Simulation summary

Compound, Space group, System, Method, Remark, Result
ordered Cd0.25Hg0.25Zn0.5S, "Pm, monoclinic", "substitutional Cu impurity at the Cd site (Cu_Cd), 1-in-4 replacement", DD-RSH-CAM, -, theoretical energy gap between occupied and unoccupied states 2.396 eV; net μ_spin per cell 1 Bohr magnetons; largest atomic spin magnetic moment 0.828 Bohr magnetons
HgMnF6, "R-3, rhombohedral", "neutral H interstitial (H_i), 32 atoms/cell", HSE06 hybrid DFT, -, theoretical energy gap between occupied and unoccupied states 2.719 eV; net μ_spin per cell 13 Bohr magnetons; largest atomic spin magnetic moment 3.452 Bohr magnetons
kesterite-type Cu2ZnGeTe4, -, "substitutional S impurity at the Te site (S_Te), 1-in-16 replacement", HSE12s, -, theoretical energy gap between occupied and unoccupied states 0.653 eV
BiBO3, "P21/c, monoclinic", "substitutional Hf impurity at the Bi site (Hf_Bi), 1-in-8 replacement", DSH, -, theoretical energy gap between occupied and unoccupied states 2.632 eV; net μ_spin per cell 1 Bohr magnetons; largest atomic spin magnetic moment 0.206 Bohr magnetons
KHgC2N2I, "Cmcm, orthorhombic", "substitutional Ga impurity at the Hg site (Ga_Hg), 1-in-6 replacement", HSE06 hybrid DFT, -, theoretical energy gap between occupied and unoccupied states 0.000 eV
In2TeSe, P-6m2, "Zn substituting for In (next to 1 In and 3 Te), 1 in 16", HSE06+D3(BJ), -, theoretical energy gap between occupied and unoccupied states 0.000 eV
ordered Cd0.25Hg0.75S0.5Te0.5, "Amm2, orthorhombic", "neutral antisite S on the Te sublattice (S_Te) (next to 4 Hg), 32 atoms/cell", r2SCAN meta-GGA, -, theoretical energy gap between occupied and unoccupied states 0.000 eV
ordered Hg0.375Zn0.625S0.625Se0.375, "P3m1, trigonal", "neutral Hg vacancy (V_Hg) (site 3 of 3), 48 atoms/cell", HSE06 hybrid DFT, -, theoretical energy gap between occupied and unoccupied states 0.000 eV
CdSn7O8, Amm2, "Bi substituting for Sn (site 5 of 5), 14.3% Bi", TASK, -, theoretical energy gap between occupied and unoccupied states 0.000 eV
In8BiAs9, "P1, triclinic", close dopant pair, DFT-LDA, -, theoretical energy gap between occupied and unoccupied states 0.000 eV
ordered AgInS0.5Se1.5, "C2, monoclinic", -, DFT-LDA, -, theoretical energy gap between occupied and unoccupied states 0.146 eV
ordered In0.875Ga0.125P0.625As0.375, "P3m1, trigonal", "neutral In vacancy (V_In) (site 1 of 7), 48 atoms/cell", AM05, -, theoretical energy gap between occupied and unoccupied states 0.000 eV
2H-WTe2, -, "substitutional Pt impurity at the W site (Pt_W), 1-in-8 replacement", rVV10, -, theoretical energy gap between occupied and unoccupied states 0.000 eV
In4NP3, "Amm2, orthorhombic", -, HSE06 hybrid DFT, -, theoretical energy gap between occupied and unoccupied states 0.053 eV
ZrRuIrAl, "F-43m, cubic", "neutral antisite Zr on the Ru sublattice (Zr_Ru), 32 atoms/cell", HSE06 hybrid DFT, "doubtful: the moment doesn't fit the electron count, so bands are partly filled on this k-mesh", theoretical energy gap between occupied and unoccupied states 0.000 eV; net μ_spin per cell 2.75 Bohr magnetons; largest atomic spin magnetic moment 1.065 Bohr magnetons
Mg2Zn6S2Te5I, "P1, triclinic", close dopant pair, HSE06 hybrid DFT, -, theoretical energy gap between occupied and unoccupied states 1.644 eV